| compound | space group | system | theory | remark | result |
|---|---|---|---|---|---|
| the aqueous cleavage of the Si-O bond of Si(CH3)(OH)2-OSiH3 (a cluster model of a low-k organosilicate) by HF2⁻ | - | 2 further explicit waters, etchant at 1 mol/L, associative path | PBE0-D3(BJ)/SMD//B3LYP-D4 | this method missed its lab check | G$_{rel}$ of the reactant complex (RC) at 25 °C, with the infinitely separated reactants set to zero 8.6 kJ/mol; Gibbs free energy of the first transition state (Si-F bond formation) relative to the separated reactants at 25 °C 59.9 kJ/mol; ΔG$_{IM}$ relative to the sum of the isolated reactants (adduct intermediate, T = 25 °C) 48.3 kJ/mol; ΔG(TS2, Si–O cleavage + H transfer) vs. separated reactants at 25 °C 58.2 kJ/mol; free energy of the product complex with respect to the isolated reactants at 25 °C 6.4 kJ/mol |
| wurtzite aluminum nitride | P6$_{3}$mc, hexagonal | C$_{N}$–Ge$_{Al}$ center, charge -1, spin 1/2, about Cs symmetry, nucleus: Al with 4 N at 1.86 to 1.92 Å, 3.15 Å from the atom with the most spin | hybrid DFT (HSE06) | this charge is never the stable one; the isotropic part lacks core polarization | aluminum-27 A-tensor principal value closest to zero 12.9 MHz; aluminum-27 A-tensor principal value ranked second by magnitude 13.0 MHz; largest-magnitude principal component of A(²⁷Al) 18.1 MHz |
| β-Si$_{3}$N$_{4}$(0001) terminated with 6.0 NH$_{2}$/nm² and 6.0 NH/nm² | - | etch step (*N)SiF3 + HF(g) + H2O(g) → *NH + H2O(g) + SiF4(g) (HF breaking the last Si-N back bond, with H2O as the proton's relay; once the site has reacted with 2 HF; the site also has a dative bond), simulation cell with a 1.50 nm² cross-section parallel to the surface | r²SCAN+rVV10 | the reference surface relaxed to a lower form | ZPE(TS) − ZPE(adsorbed state) -0.16 eV; difference in zero-point vibrational energy between the transition state and the separated reactants 0.04 eV; zero-point contribution to the reaction energy with reactants and products both at infinite separation 0.09 eV |
| a perfect crystal of fcc Cu | - | pulled normal to (221) at 0 K with the lateral lattice held and no shear, in its smallest cell, which allows no slip | DFT (r2SCAN) | - | mean lateral stress at the highest normal stress, tension positive 12.2 GPa |
| bare Ir(111) | - | band of the symmetric C-H stretch of CH2 bonded to C and Zn (one mode per cell) at the reacting site before the step ZnEt* → Zn* + Et* (earlier: ZnEt2 dissociates at its bond to Et), 1.0 nm² cell | rev-vdW-DF2 | such values missed their lab check in r2SCAN+rVV10 | vibrational frequency in the harmonic approximation 2941 1/cm |
| amorphous In2O3 | - | In atom (bonded to 6 O; 3.11 Å from the defect) at interstitial H (charge -1; as a hydroxyl; nearest metals In at 2.3 Å, In at 2.6 Å, In at 2.7 Å, In at 2.9 Å and In at 3.0 Å) | HSE06 on r²SCAN geometries | such values missed their lab check, which had only other elements; a learned potential made the glass; metals trap two of the electrons, and in HSE06 such forms are almost never as stable as charge +1; includes a lasting rearrangement of the glass | ¹¹⁵In NQCC (C_Q) 163 MHz |
| cubic BAs | F-43m | Mn on B's site, net spin 3 μB at charge +1 and 4 μB at charge 0 | hybrid DFT (HSE06) | may be a broken-symmetry spin state; such values missed their lab check | Franck–Condon shift d$_{FC}$ in charge state +1, from the geometry of charge state 0 0.07 eV; Huang–Rhys factor S for relaxation in charge state +1 from the geometry of charge state 0 3.3; ħΩ (charge +1, +1/0 configuration coordinate) 20 meV; Franck–Condon shift d$_{FC}$ in charge state 0, from the geometry of charge state +1 0.08 eV; Huang–Rhys factor S for relaxation in charge state 0 from the geometry of charge state +1 3.9; ħΩ (charge 0, +1/0 configuration coordinate) 21 meV |
| rutile germanium dioxide | - | Sc$_{Ge}$ center, spin magnetic moments of 1 and 0 μB in charge states 0 and -1, respectively | HISS | this method missed its lab check | E(1−/0) - E$_{VBM}$ 0.84 eV; E$_{CBM}$ - E(1−/0) 4.20 eV |
| interfacial F at coincident W(001)/TiN(001) | - | solute replacing W, d = 1.2 Å from the interface plane, solute density 1/0.80 nm⁻², coincidence cell 8:9, twist 45°, ε(TiN) = -0.2%, -0.2% | DFT (r2SCAN) | not checked against measurements; an idealized interface, with no sites tried inside the TiN; the solute relaxes over 1 Å off that site | segregation energy ΔE$_{seg}$ from a bulk W substitutional site (negative if bound) -4.88 eV |
| organosilica glass (SiCOH) with equimolar CH3 and Si (model composition Si$_{22}$C$_{22}$O$_{33}$H$_{66}$) | - | reaction Si-CH3 + H2S → Si-SH + CH4 of one molecule with one Si-CH3 bond, one site picked for a low-lying TS, d(Si–C) = 1.85 Å, attacked Si bound to 2 O + 2 C, leaving C to 3 H + 1 Si, ∠Si–C–X = 111°, 111°, 113° | r²SCAN on r²SCAN+rVV10 geometries | barely checked against measurements; the glass is a bond-switching model; probably about 0.2 eV too low, to judge by coupled cluster on molecules | energy of the transition state with respect to the separated reactants (free molecule and glass) 2.12 eV; activation barrier ΔE‡ referenced to the molecule's most stable precursor state at the bond 2.19 eV |
| elementary step Al(C$_{2}$H$_{5}$)$_{2}$Cl* → Al(C$_{2}$H$_{5}$)Cl* + C$_{2}$H$_{5}$* on RuAl(110) with mixed Al/Ru termination | - | - | harmonic transition-state theory on r²SCAN+rVV10//rev-vdW-DF2 | the same calculation in rev-vdW-DF2 missed its lab check on barriers; the slab's lower magnetic state isn't used | log10(k$_{f}$/s⁻¹) at 200 °C 10.5; log10(k$_{f}$/s⁻¹) at 300 °C 11.0; log10(k$_{f}$/s⁻¹) at 400 °C 11.3; log10(k$_{rev}$/s⁻¹) at 300 °C, per site at unit coverages 8.4; log10 of the probability of reaction per surface impingement from the gas at 300 °C 0.0 |
| baddeleyite (zirconia) | - | La$_{Zr}$–Si$_{Zr}$ center, q = 0, S = 1/2, approximately C1 symmetry | r²SCAN on HSE06 geometries | a lower, rearranged state exists | total net spin on lanthanum atoms 0.01 electrons; total net spin on oxygen atoms 1.02 electrons; total net spin on silicon atoms 0.00 electrons; total net spin on zirconium atoms -0.02 electrons |
| Si$_{0.5}$Ge$_{0.5}$(100)-(2×1) with one H per dimer atom and 1.6 F per nm² substituted for H | - | recoil ejection of SiF from the surface, 7.872 eV recoil along the outward surface normal applied to SiF as a unit, 1 Si-Si and 2 Si-Ge surface bonds, Si 1.55 Å beneath the topmost atom, 1.22 nm² supercell, T = 0 K, single MD trajectory | r²SCAN molecular dynamics | - | attractive force drawing SiF back to the surface after 107.8 fs 0.63 eV/Å; attractive force drawing SiF back to the surface after 136.3 fs 0.48 eV/Å; attractive force drawing SiF back to the surface after 170.8 fs 0.34 eV/Å |
| orthorhombic antimony trisulfide | - | Cr$_{Sb}$ center, at the 4c position, 5 × S at ⟨d⟩ = 2.70 Å | hybrid DFT (HSE06) | less sure for a partly filled d or f shell; this method missed its lab check | E(1−/0) - E$_{VBM}$ 1.08 eV; E$_{CBM}$ - E(1−/0) 0.75 eV; E(2−/1−) - E$_{VBM}$ 1.33 eV; E$_{CBM}$ - E(2−/1−) 0.51 eV |
| TiSi2 | P6222 | C40 structure, in tension along [10-10], other stresses relaxed | DFT (PBEsol) | - | σ$_{true}$ at 15% tensile strain 24.4 GPa; σ$_{true}$ at 15.6% tensile strain 24.2 GPa; σ$_{true}$ at 15.9% tensile strain 24.0 GPa; σ$_{true}$ at 16.2% tensile strain 23.3 GPa; σ$_{true}$ at 17.5% tensile strain 21.9 GPa |
| sublimation Mg2(C8H17N2)4(s) → Mg2(C8H17N2)4(g) (C8H17N2 has SMILES CC[N-]C(C)=NC(C)(C)C) | - | molecular crystal, P21/c, Z = 4 (primitive cell), ordered model of the disordered structure | r²SCAN-D4//rev-vdW-DF2 | the same calculation in rev-vdW-DF2 missed its lab check on differences between like compounds | sublimation energy excluding zero-point and thermal contributions 148.2 kJ/mol; estimated sublimation enthalpy ΔH$_{sub}$ at 298 K (static ΔE$_{sub}$ − 2RT) 143.2 kJ/mol; D4 vdW part of the vibrationless sublimation energy 114.9 kJ/mol |
| orthorhombic ZrSi$_{2}$ (zirconium disilicide) | Cmcm, orthorhombic | H$_{i}$–v$_{Zr}$ center | RPBE | not checked against measurements | formation energy relative to the most stable H site in the extreme Zr-rich limit, where a native defect has zero formation energy 3.43 eV; formation energy relative to the most stable H site in the extreme Si-rich limit, where a native defect has zero formation energy 0.00 eV; E$_{f}$ − E$_{f}$,min for H sites at mid-range chemical potentials 1.21 eV |
| the reaction NbCl5* → NbCl4* + Cl* on Si-terminated NbSi2(10-12) precovered with 7.8 Cl per nm² | - | 1.53 nm² cell | harmonic transition-state theory on RPBE//rev-vdW-DF2 | the surface itself rearranges; the layer has a lower arrangement that the search missed; the saddle has no imaginary mode on a rigid slab; the layer rearranges into a higher form than its reference, and a lower one may exist; may be too fast, as any rise to the separated fragments isn't counted; the reactant is unbound in this method, so this means little | log10(k$_{f}$/s⁻¹) at 200 °C -42.4; log10(k$_{f}$/s⁻¹) at 300 °C -33.3; log10(k$_{f}$/s⁻¹) at 400 °C -26.9 |
| amorphous In-Ga-Zn oxide (In:Ga:Zn = 2:3:1) | - | Ga atom (bonded to 5 O; 3.78 Å from the defect) at interstitial H (charge -1; as a hydroxyl; nearest metals Ga at 2.5 Å, In at 2.6 Å, In at 2.7 Å, In at 3.0 Å and In at 3.2 Å) | HSE06 on r²SCAN geometries | such values missed their lab check; a learned potential made the glass; it may ionize in a larger cell; metals trap two of the electrons, and in HSE06 such forms are almost never as stable as charge +1; the sign means little, as η is near 1 | gallium-71 quadrupolar coupling C_Q -6.9 MHz |
| bare (0001) surface of α-Al$_{2}$O$_{3}$ | - | band of the antisymmetric deformation of CH3 bonded to N (mixed with the umbrella of CH3 bonded to N; 8 modes per cell) at the reacting site after the step SiMe2(NMe2)2 → SiMe2(NMe2)* + NMe2*, cell covering 1.4 square nanometres | r²SCAN+rVV10 | not checked against measurements; other bonds also changed, which the equation doesn't show; the product may have lower forms | infrared intensity per cell for polarization perpendicular to the surface 24 km/mol |
| cubic AlSb (aluminum antimonide) | F$\bar{4}$3m, cubic | Sb_Al at the Sb core of the 30° Shockley partial dislocation, Burgers vector 1/6⟨112⟩, line along ⟨110⟩, glide plane (111), core structure: glide set, with its core atoms paired along the line, one defect per 17.5 Å of line | HSE06 on r²SCAN geometries | the same calculation in r2SCAN missed its lab check in Si; includes the potential of a charged line, which depends on the cell | E$_{b}$ to the dislocation (E$_{b}$ > 0 attractive), E$_{F}$ at midgap, q$_{core}$ = -2, q$_{bulk}$ = +1 0.85 eV; binding energy to the dislocation in charge state +2 (positive = attractive) -0.09 eV; binding energy to the dislocation in charge state +1 (positive = attractive) 0.19 eV; binding energy to the dislocation in charge state -2 (positive = attractive) 2.53 eV |
| SiH$_{3}$CH$_{3}$* → SiH$_{2}$CH$_{3}$* + H* on Co/Si-terminated CoSi(100) with 4.3 preadsorbed PF$_{3}$ per nm² | - | 1.17 nm² of surface per periodic cell | rev-vdW-DF2 | not checked against measurements | Δ$_{r}$E for separately adsorbed species 0.11 eV |
| N_O near the a-Al$_{2}$O$_{3}$/a-InGaZnO$_{4}$ interface | - | 5.2 Å from interface 2 in a-Al$_{2}$O$_{3}$, coordinated by 3 Al | hybrid DFT (HSE06) | one site in one model; includes a wider rearrangement of the stack; not converged with the cell's size; an unsure charge correction; this method missed its lab check | Hubbard U of the defect level, U_eff, with q = +2 as the middle charge state 0.38 eV |
| ordered Hf$_{0.5}$Zr$_{0.5}$O$_{2}$ | Pc, monoclinic | Sb$_{Hf}$ center, polar orthorhombic phase, Hf and Zr in alternate (001) planes, charge 0, spin 1/2, about C1 symmetry, nucleus: O with 1 Hf at 2.06 Å, 1 Sb at 2.08 Å and 1 Zr at 2.19 Å, 2.08 Å from the atom with the most spin | DD-PBE0 on HSE06 geometries | this charge is never the stable one | ¹⁷O Fermi contact term -37.8 MHz; anisotropic ¹⁷O hyperfine coupling constant b (A∥ = a + 2b) -11.1 MHz; ¹⁷O C$_{Q}$ -3.66 MHz; spin density integrated over the atom's Voronoi cell 0.068 electrons |